Computed values

CF<sub>5</sub>NS<sub>2</sub> (P-1) was studied in HSE06+D3(BJ), where its theoretical band gap equals 4.7 eV.

BaZn<sub>2</sub>Si (R-3m) (at the lattice parameters of BaCu<sub>2</sub>Si) was studied in DFT-LDA, where its theoretical band gap equals 0.0 eV.